Simulation summary

rhombohedral CuIn (#166) (on the lattice of AuIn) was studied in revPBE, where its DOS within ~0.2 eV of E_F equals 0.427 states/eV per atom and its mean Fermi speed equals 11.62 10⁵ m/s.
WMo2Pt6 (C2/m) was studied in SCAN, where its DOS within ~0.2 eV of E_F equals 0.518 states/eV per atom.